compound, symmetry, case, functional, remark, result
"Ca-Ti co-doped h-BN-like Al0.75Sc0.25N (8.33% Ca, 8.33% Ti of cation sites), constrained to be planar", -, "0 GPa, Al28Sc12Ti4Ca4N48 quasirandom supercell, single configuration", r2SCAN+rVV10, -, effective coordination number of Al 4.4; mean bond length of Al 1.978 Å; effective coordination number of Ti 4.6; mean bond length of Ti 1.996 Å; effective coordination number of Sc 4.8; mean bond length of Sc 2.120 Å
monoclinic diarsenic tritelluride, -, Ni in an interstitial position, HSE06, a lower state may be missing; a further charge may be stable; this method missed its lab check, highest stable charge 1 e; lowest stable charge 0.00 e
bare Pd(111), -, "C atom (bonded to H, O and 2 C) of intact adsorbed iPrOH, coverage 0.95 per nm²", PBEsol ΔSCF on r2SCAN+rVV10 geometries, -, "core-level C 1s binding energy (from the Fermi level, calibrated to one measured line) 286.22 eV"
fluorine-passivated Si(100)-2×1 surface with a single F on every dimer atom, -, "C atom (in C2H6N; bonded to 3 H and N; one of 2 alike) of reacted Ta(NMe2)5 (split into C8H24FN4Ta (with F from the slab, with no bond to the surface) and C2H6N (on Si)), 0.85 nm⁻² coverage", r2SCAN ΔSCF on r2SCAN+rVV10 geometries, not checked against measurements; other products may be lower, core-level C 1s binding-energy shift (relative to C bonded to 3 H and N in gaseous Ta(NMe2)5) 0.51 eV; initial-state part of the C 1s shift (relative to C bonded to 3 H and N in gaseous Ta(NMe2)5) 1.72 eV; final-state (screening) part of the C 1s shift (relative to C bonded to 3 H and N in gaseous Ta(NMe2)5) -1.21 eV
amorphous Si3N4 substrate covered with NH2 at 4.3 per nm² and NH at 4.3 per nm², -, "etch step (*N)2(*NH)SiF + HF(g) + NH3(g) → (*N)2SiF2 + *NH2 + NH3(g) (HF breaking the Si-N back bond (to *NH), with NH3 as the proton's relay), at the silicon atom that originally has one 1.61 Å Si-F bond and 1.70, 1.78 and 1.82 Å Si-N bonds, losing the 1.70 Å bond, 1.16 nm² per cell", RPBE//r2SCAN+rVV10, "not checked against measurements; one patch of a glass that a learned potential made; one site of one small amorphous model; other bonds change too; the surface is metastable, as it has a lower form", "reaction energy (from the separated reactants to the separated products, at the best site found) 1.63 eV"
a-InZnO (In:Zn = 1:1), -, "In atom (bonded to 6 O; 3.61 Å from the defect) at interstitial H (charge -1; as H on metal; nearest metals Zn at 1.6 Å, Zn at 1.7 Å, In at 3.3 Å, Zn at 3.5 Å and In at 3.6 Å)", LAK on r2SCAN geometries, "such values missed their lab check, which had only other elements; a learned potential made the glass; usually not the lowest form at this charge", quadrupole coupling C_Q of ¹¹⁵In -177 MHz
aluminium nitride, -, "pair made of the Al vacancy and Al-site Zn, spin state with total moment 2 μB for defect charge -2 and 1 μB for defect charge -3, metastable form of the defect at charge -3", HSE06, "the pair isn't bound at some charges; from an extrapolated curve; such barriers missed their lab check, and real ones can be far lower", classical capture barrier from the configuration-coordinate curves (electron capture at charge -2) 1.06 eV
the reaction Ir(C2H4)2(acac)(g) + 13/2 H2(g) → Ir(s) + 2 CO(g) + 7 CH4(g), -, acac: acetylacetonate, rev-vdW-DF2, "this method missed its lab check, putting depositions too far uphill", electronic reaction energy -5.01 eV; reaction free energy with each gas at 1 bar (200 °C) -5.90 eV; reaction free energy with each gas at 1 bar (300 °C) -6.22 eV; reaction free energy with each gas at 1 bar (400 °C) -6.51 eV
a-InZnO (In:Zn = 5:1), -, "O atom (bonded to 3 In and 1 Zn; to 2 In and 1 Zn without the defect; 3.94 Å from the defect) at interstitial H (charge -1; as H on metal; nearest metals In at 1.9 Å, In at 2.0 Å, In at 2.9 Å, Zn at 3.1 Å and Zn at 3.4 Å)", r²SCAN, such values missed their lab check; a learned potential made the glass; usually not the lowest form at this charge, quadrupole coupling C_Q of ¹⁷O 0.98 MHz; field-gradient asymmetry η 0.80
amorphous InGaZnO4 generated with a cooling rate of 270 K/ps, -, "O atom (of a hydroxyl; neighbours Ga at 1.85 Å (which has 4 O), Zn at 2.00 Å (4 O); H at 0.974 Å; 0.97 Å from the defect) at interstitial H (charge +1; as a hydroxyl; nearest metals Ga at 2.4 Å, Zn at 2.5 Å, Ga at 3.2 Å, Ga at 3.3 Å and In at 3.4 Å), convolved with a 1 eV broadening function, energies calibrated on the observed peak of ZnO", r2SCAN with a full core hole, such values missed their lab check; a learned potential made the glass, onset of the O K-edge absorption (where the cross-section reaches 0.25 Mb) 533.97 eV; centroid of the O K-edge absorption (over 528 to 548 eV) 539.50 eV; peak energy of the O K-edge absorption (the only peak) 536.6 eV
a-InGaO (In:Ga = 1:2), -, "O atom (bonded to 3 Ga; 3.32 Å from the defect) at an O vacancy (charge 0; the missing O was bonded to 1 In and 3 Ga; nearest metals Ga at 1.6 Å, Ga at 1.7 Å, Ga at 2.3 Å, In at 2.7 Å and Ga at 3.2 Å)", HSE06 on r2SCAN geometries, such values missed their lab check; a learned potential made the glass, quadrupole coupling C_Q of ¹⁷O 6.52 MHz
the reaction SiH3CH3* → CH3* + SiH3* on Co/Si-terminated CoSi(100) precovered with 6.8 CH3 per nm², -, 1.17 nm² cell, harmonic transition-state theory on r2SCAN+rVV10//rev-vdW-DF2, "the same calculation in rev-vdW-DF2 missed its lab check on clean surfaces' barriers; the layer rearranges into a higher form than its reference, and a lower one may exist; the slab's lower magnetic state isn't used", "log10 of the forward rate constant in s⁻¹ (200 °C) -3.6; log10 of the forward rate constant in s⁻¹ (300 °C) -0.7; log10 of the forward rate constant in s⁻¹ (400 °C) 1.3; log10 of the backward rate constant in s⁻¹ (300 °C, per site at unit coverages) 4.9; log10 of the reaction probability per collision from the gas (300 °C, if the layer doesn't block it) -13.5"
beta-Ga2O3, C2/m, "Be on Ga's site next to C on O's site, charge 0, spin 1/2, on the Ga site with 4 O at a mean 1.84 Å and the O site with 3 Ga at a mean 1.87 Å, about C1 symmetry, nucleus: Be with 3 O at 1.61 to 1.67 Å, part of the defect, 2.35 Å from the atom with the most spin", r2SCAN on HSE06 geometries, this charge is never the stable one, isotropic ⁹Be hyperfine coupling a -1.27 MHz; axial ⁹Be hyperfine coupling b (A∥ = a + 2b) -1.64 MHz; quadrupole coupling eQVzz/h of ⁹Be 1.61 MHz; net spin on the atom (in its Voronoi cell) 0.066 electrons
the reaction Si2H6* → SiH3SiH2* + H* on Mo(321) precovered with 10.8 F per nm², -, 1.11 nm² cell, harmonic transition-state theory on RPBE//rev-vdW-DF2, the saddle is mainly another motion than the bond's breaking, "log10 of the reaction probability per collision from the gas (300 °C, if the layer doesn't block it) -8.8"
amorphous SiO2 slab bearing 4.1 OH per square nanometer of surface, -, "band of the antisymmetric C-H stretch of CH2 bonded to C and N (the higher in wavenumber of 2 such; one mode per cell) at the reacting site before the step O-H* + (O)2Hf(NEtMe)2* → (O)3Hf(NEtMe)* + HNEtMe (earlier: Hf(NEtMe)4 binds at O-H and loses NEtMe as HNEtMe, then the grafted group loses NEtMe as HNEtMe to another O-H), slab model with a cell area of 1.5 nm²", r2SCAN+rVV10, "one small patch, and a learned potential made the glass", mean length of the stretching bonds 1.097 Å; Cartesian force constant between the bond's two atoms (along the bond) 28.6 eV/Å²
association complex formed by Nb(CH3)Cl4 and Al(CH3)3 in the gas phase before they exchange ligands to yield Nb(CH3)2Cl3 and Al(CH3)2Cl, -, total electron spin 0, ωB97X-D3(BJ), -, entropy at 298 K and 1 bar relative to the separated reactants -159.0 J/(mol K); total Hirshfeld charge on the first reactant's atoms 0.23 e
V_O–H complex near the a-HfO2/a-Al2O3 interface, -, distance from interface 1 into the amorphous HfO2: 0.9 Å, HSE06, one site in one model; a metastable level; the passivant doesn't stay bonded at the defect; includes a wider rearrangement of the stack; this method missed its lab check, transition level above valence band of amorphous HfO2 (+2/+1) 1.40 eV
As on Ga's site near the interface of Al2O3 on In0.5Ga0.5As(110), -, "5.0 Å into the In0.5Ga0.5As from interface 2, the lower (110) face of In0.5Ga0.5As against Al2O3, at a site bonded to 4 As, Fermi level at the VBM of In0.5Ga0.5As, against grey As and α-Ga", HISS, one site in one model; a hybrid's energy for a metal is a doubtful reference; not checked against measurements, formation energy (charge +2) 1.66 eV; formation energy (charge +1) 1.90 eV; formation energy (charge 0) 2.48 eV
Nb2N, P-31m, "Ga migration by the vacancy mechanism, on Nb's site, paired with a vacancy of Nb", optB86b-vdW on r2SCAN geometries, not checked against measurements; activation energies built on it missed their lab check, migration barrier (within the (001) plane) 3.13 eV; upper bound on the migration barrier (in all three dimensions) 3.46 eV; top of the highest hop in which the guest moves (above the lowest guest-vacancy pair) 0.48 eV
reaction TaH(NH2)Cp2* → TaHCp2* + NH2* on N-terminated ε-TaN(10-11), -, -, rev-vdW-DF2, -, Ta-N distance in the transition state (breaking bond) 3.44 Å; magnitude of the transition state's imaginary frequency (rigid slab) 153 cm-1; net Bader charge on the adsorbate in the transition state -0.92 e; zero-point correction to the forward barrier -0.04 eV
rutile tin(IV) oxide, P4_2/mnm, "pair made of O-site N and O-site F, charge +1, spin 1/2, about C2v symmetry, nucleus: Sn with 4 O at 2.01 to 2.05 Å, 1 N at 2.09 Å and 1 F at 2.24 Å, 2.09 Å from the atom with the most spin, mean of 2 alike", HSE06, the isotropic part lacks core polarization, isotropic ¹¹⁹Sn hyperfine coupling a 430 MHz; axial ¹¹⁹Sn hyperfine coupling b (A∥ = a + 2b) 10.1 MHz
a-GaZnO (Ga:Zn = 5:1), -, "O atom (neighbours Ga at 1.82 Å (which has 4 O), Zn at 1.90 Å (4 O), Zn at 1.92 Å (4 O); 2.69 Å from the defect) at an O vacancy holding two H (charge +1; as two H on metals; the missing O was bonded to 2 Ga and 1 Zn; nearest metals Ga at 1.8 Å, Ga at 2.2 Å, Zn at 2.3 Å, Ga at 2.9 Å and Ga at 3.2 Å)", LAK on r2SCAN geometries, a learned potential made the glass; the structure isn't a minimum in HSE06; this form is never the stable one in HSE06, isotropic ¹⁷O hyperfine coupling -22.6 MHz; principal ¹⁷O hyperfine value (smallest in size) -11.9 MHz; principal ¹⁷O hyperfine value (middle in size) -12.0 MHz; principal ¹⁷O hyperfine value (largest in size) -44.1 MHz
H interstitial in amorphous In-Ga-Zn-O (In:Ga:Zn = 2:3:1), -, "realization no. 5 of the 174-atom cell, electron chemical potential at the CBM, atomic reference ½H2", HISS, a learned potential made the glass; not checked against measurements, formation energy at the most stable site (charge +1) -0.87 eV
diffusion of the pair of substitutional Ru and a vacancy on Al sites along the Σ5 (210)[001] symmetric tilt grain boundary in L12 Al3Sc, -, -, GGA-PBEsol, not checked against measurements; may depend on the cell's width, "migration barrier (along [1-20]) 2.57 eV; migration barrier in the easiest direction minus the bulk's -0.33 eV; migration barrier in the easiest direction minus the bulk's, plus the segregation energy -2.41 eV"
ferroelectric lithium metaniobate, R3c, Nb-site vanadium, HSE06, less sure for a partly filled d or f shell; the carriers may be the host's own; a charge may not be stable; the host's gap is unsure; this method missed its lab check, transition level above valence band (+2/0) 1.43 eV; transition level below conduction band (+2/0) 3.70 eV
"polar orthorhombic (Pca21) HfO2 with Sr on 3.12% of the cation sites, compensating vacancies on 1.56% of the O sites and uncompensated vacancies on 1.56% of the O sites", -, "stress-free, one quasi-random Hf31SrO62 cell, uniform polarization reversal through the tetragonal structure", LDA, the same calculation in r2SCAN+rVV10 missed its lab check; the tetragonal structure is distorted; real films switch at far lower fields, intrinsic coercive field from the path's steepest slope (forward) 18.1 MV/cm; intrinsic coercive field from the path's steepest slope (backward) 14.7 MV/cm
"elimination of one CH3CH(CH2)CH3 ligand from surface-bound Al(CH3CH(CH2)CH3)2(cyclopentadienyl), leaving Al(CH3CH(CH2)CH3)(cyclopentadienyl)* and CH3CH(CH2)CH3* on the Al-terminated (100) face of NiAl", -, -, harmonic transition-state theory on RPBE//rev-vdW-DF2, "an adsorbate's ring lies on the surface, and has nearly left its metal", "log10 of the backward rate constant in s⁻¹ (300 °C, per site at unit coverages) -2.0"
α-AlF3(01-12) with one added AlF3 unit, -, "ligand transfer F* + B(CH3)3 → CH3* + BF(CH3)2, which hands CH3 to the added Al atom (originally bonded to 5 F), 1.92 nm² cell", r2SCAN+rVV10, the saddle covers only a later part of the step, Bader charge of the reacting Al atom at the transition state 2.59 e; Bader charge of the reacting F atom at the transition state -0.90 e; Bader charge of the reacting B atom at the transition state 2.11 e; Bader charge of the reacting C atom at the transition state -0.80 e
monoclinic hafnium(IV) oxide, -, "pair made of Li in an interstitial position and Hf-site Ti, charge -1, spin 1, about C1 symmetry, nucleus: O with 2 Hf at 2.00 to 2.08 Å, 1 Li at 2.07 Å and 1 Ti at 2.19 Å, 2.19 Å from the atom with the most spin", DD-PBE0 on HSE06 geometries, -, isotropic ¹⁷O hyperfine coupling a 2.22 MHz; axial ¹⁷O hyperfine coupling b (A∥ = a + 2b) -0.74 MHz; quadrupole coupling eQVzz/h of ¹⁷O -0.71 MHz; net spin on the atom (in its Voronoi cell) 0.033 electrons
α-aluminum(III) oxide, R-3c, "Al-site C, defect charge of -1", HSE06, -, distance from C to O (the 4th nearest O) 2.23 Å; stretching force constant between C and O (the 4th nearest O) 0.9 eV/Å²; distance from C to O (the 5th nearest O) 2.34 Å; stretching force constant between C and O (the 5th nearest O) 0.9 eV/Å²; distance from C to O (the 6th nearest O) 2.61 Å; stretching force constant between C and O (the 6th nearest O) 1.2 eV/Å²
gold, Fm-3m, substitutional Be, r²SCAN, -, Bader charge of Be 1.57 e; magnetic moment of Be 0 μB; relaxation volume -3.8 Å³; shortest Be-Au distance 2.41 Å
HI adsorbed on Rh(111) precovered with 2.5 Me-amd per nm², -, "1.57 nm² cell, Me-amd: N,N'-dimethylacetamidinate", r2SCAN+rVV10//rev-vdW-DF2, the same calculation in rev-vdW-DF2 missed its lab check on clean surfaces; the slab's lower magnetic state isn't used, adsorption energy (negative if bound) -0.91 eV